Calculated properties

r2SCAN+rVV10 predicts that Ta(NMe2)5 adsorbed on bare TiN(111), ending in Ti (intact molecule, surface coverage 0.68 nm^-2) (remark: the slab's magnetism is unchecked; the slab's magnetism is probably much exaggerated; at best metastable, as a reacted form is lower in r2SCAN+rVV10) has an adsorbate net charge from Bader analysis of -0.34 e, a Φ(with adsorbate) − Φ(without adsorbate) of -1.43 eV and a size of the Hirshfeld-partitioned spin moment on the adsorbed species of 0.73 μB.